First-principles data

structurally rearranged, initially clean (001) face of monoclinic HfO₂ that has adsorbed 8.5 HBr molecules per square nanometer, 1.05 nm² cell / r²SCAN+rVV10 (remark: a rebuilt layer, which a real surface needn't reach; from a provisional projection) / mean ICOHP of the intact back bonds to O before the modification (surface Hf bonded to 1 Br of the added atoms) -5.13 eV / mean ICOHP of the intact back bonds to O after the modification (surface Hf bonded to 1 Br of the added atoms) -4.54 eV
reconstructed, initially clean β-Ga₂O₃(010) slab with 2 F substituted for each of 5.1 O atoms per nm², 1.37 nm² cell / r²SCAN+rVV10 (remark: a rebuilt layer, which a real surface needn't reach; from a provisional projection) / mean ICOHP of the intact back bonds to O before the modification (surface Ga bonded to 1 F of the added atoms) -4.67 eV / mean ICOHP of the intact back bonds to O after the modification (surface Ga bonded to 1 F of the added atoms) -4.98 eV
pristine rutile TiO₂(110) after substitution of 2 Br for each of 2.6 O/nm², 1.15 nm² cell / r²SCAN+rVV10 (remark: a rebuilt layer, which a real surface needn't reach; from a provisional projection; sensitive to the slab's thickness) / mean ICOHP of the intact back bonds to O before the modification (surface Ti bonded to 1 Br of the added atoms) -4.12 eV / mean ICOHP of the intact back bonds to O after the modification (surface Ti bonded to 1 Br of the added atoms) -4.15 eV
amorphous InGaZnO₄ with OH (rearranged, 6.9 HCl adsorbed per nm²), 1.16 nm² cell / r²SCAN+rVV10 (remark: a rebuilt layer, which a real surface needn't reach; from a provisional projection; one patch of a glass that a learned potential made) / mean ICOHP of the intact back bonds to O before the modification (lifted surface Zn bonded to 2 Cl of the added atoms) -2.15 eV / mean ICOHP of the intact back bonds to O after the modification (lifted surface Zn bonded to 2 Cl of the added atoms) -2.19 eV
amorphous SiO₂ with OH (rearranged, 4.1 HF adsorbed per nm²), 1.45 nm² cell / r²SCAN+rVV10 (remark: a rebuilt layer, which a real surface needn't reach; from a provisional projection; one patch of a glass that a learned potential made) / mean ICOHP of the intact back bonds to O before the modification (surface Si bonded to 1 F of the added atoms) -8.81 eV / mean ICOHP of the intact back bonds to O after the modification (surface Si bonded to 1 F of the added atoms) -9.11 eV
hydroxylated monoclinic ZrO2(-111), with 4.5 bridging OH per nm², after replacing 3.0 OH per nm² by Br, 1.33 nm² cell / r²SCAN+rVV10 (remark: from a provisional projection) / mean ICOHP of the intact back bonds to O before the modification (surface Zr bonded to 1 Br of the added atoms) -3.92 eV / mean ICOHP of the intact back bonds to O after the modification (surface Zr bonded to 1 Br of the added atoms) -4.05 eV
initially bare (0001) surface of α-Al₂O₃ after O → 2 Cl exchange at 7.3 O sites per nm², 1.37 nm² cell / r²SCAN+rVV10 (remark: a rebuilt layer, which a real surface needn't reach; from a provisional projection) / mean ICOHP of the intact back bonds to O before the modification (surface Al bonded to 1 Cl of the added atoms) -4.72 eV / mean ICOHP of the intact back bonds to O after the modification (surface Al bonded to 1 Cl of the added atoms) -4.91 eV
wurtzite ZnO(0001) hydroxylated with 5.6 bridging OH per nm², after adsorption of 1.8 HCl per nm², 1.08 nm² cell / r²SCAN+rVV10 (remark: a rebuilt layer, which a real surface needn't reach; from a provisional projection; the polar slab has an unscreened field) / mean ICOHP of the intact back bonds to O before the modification (surface Zn bonded to 1 Cl of the added atoms) -1.95 eV / mean ICOHP of the intact back bonds to O after the modification (surface Zn bonded to 1 Cl of the added atoms) -1.89 eV